At the HSE06+D3 level, a free-standing 2D crystal of AsSe₂ [C2/m, #12] (3 monolayers) shows a cleavage energy of 0.28 J m⁻².
According to r2SCAN+rVV10, a free-standing 2D crystal of CoSBr [C2/m, #12] (1 ML) has a cleavage energy of 0.28 J m⁻².
At the HSE06+D3 level, a free-standing 2D crystal of InSb₅Te₉ [Cm, #8] (2 monolayers) shows a cleavage energy of 0.26 J m⁻².
According to PET-OMat-S+D3(BJ) (machine-learned potential), a sheet of AuInTe2 [Pccm] (2 layers) has a cleavage energy of 0.44 J m⁻².
At the r2SCAN+D3(BJ) level, a free-standing 2D crystal of TaMoS₄ [Pmma, #51] (3 monolayers) shows a cleavage energy of 0.49 J m⁻².
According to rVV10, a sheet of SnGeSb4Te8 [Pm] (1 layer) has a cleavage energy of 0.46 J m⁻².
According to HSE06+D3, a free-standing 2D crystal of NiPSe₃ [R3̄, #148] (2 monolayers) (remark: not the ground state) has a cleavage energy of 0.24 J m⁻².
According to r2SCAN+D3(BJ), a free-standing 2D crystal of TaPtSe₂Te₂ [Pm, #6] (2 monolayers) has a cleavage energy of 0.43 J m⁻².
At the r2SCAN+rVV10 level, a free-standing 2D crystal of Mn₂NiO₈ [P3̄, #147] (3 monolayers) shows a cleavage energy of 0.32 J m⁻².
According to r2SCAN+rVV10, a sheet of NbF4 [I4/mmm] (2 layers) has a cleavage energy of 0.48 J m⁻².
According to rVV10, a free-standing 2D crystal of Fe₂Ga₂S₅ [P6₃/mmc, #194] (2 monolayers) (remark: not the ground state) has a cleavage energy of -0.56 J m⁻².
At the PET-OMat-S+D3(BJ) (machine-learned potential) level, a free-standing 2D crystal of MgI₂ [R3̄m, #166] (2 monolayers) shows a cleavage energy of 0.22 J m⁻².
According to r2SCAN+D3(BJ), a free-standing 2D crystal of AsNbO₄ [P1̄, #2] (1 ML) has a cleavage energy of 0.26 J m⁻².
According to r2SCAN+D3(BJ)-ATM, a free-standing 2D crystal of ordered PtS₀.₇₅Se₁.₂₅ [Cm, #8] (1 ML) has a cleavage energy of 0.31 J m⁻².
According to r2SCAN+D3(BJ), a sheet of AgSb2Te4 [R-3m] (2 layers) has a cleavage energy of 0.39 J m⁻².
At the rVV10 level, a free-standing 2D crystal of TiCl₂ [R3m, #160] (2 monolayers) shows a cleavage energy of 0.35 J m⁻².
At the HSE06+D3 level, a free-standing 2D crystal of ordered W₀.₂₅Mo₀.₇₅SeTe [Cm, #8] (2 monolayers) shows a cleavage energy of 0.41 J m⁻².
At the SevenNet-l3i5+D3(BJ) (machine-learned potential) level, a free-standing 2D crystal of ZrPt₂S₆ [C2/m, #12] (2 monolayers) shows a cleavage energy of 0.54 J m⁻².
At the MACE-MPA-0+D3(BJ) (machine-learned potential) level, a sheet of HgNO3I [Pnma] (2 layers) shows a cleavage energy of 0.30 J m⁻².
According to rev-vdW-DF2, a free-standing 2D crystal of HfBiTe [R3̄m, #166] (1 ML) has a cleavage energy of 0.42 J m⁻².
At the MACE-MPA-0+D3(BJ) (machine-learned potential) level, a sheet of Hf4ZrS5Se5 [Cm] (1 layer) shows a cleavage energy of 0.44 J m⁻².
At the rVV10 level, a sheet of MoVSeTe3 [C2/m] (3 layers) shows a cleavage energy of 0.51 J m⁻².
According to r2SCAN+D3(BJ), a free-standing 2D crystal of HfZr₂STe₅ [Cm, #8] (2 monolayers) has a cleavage energy of 0.35 J m⁻².
At the rVV10 level, a free-standing 2D crystal of BiTe₂Br₄ [P1̄, #2] (2 monolayers) shows a cleavage energy of 0.36 J m⁻².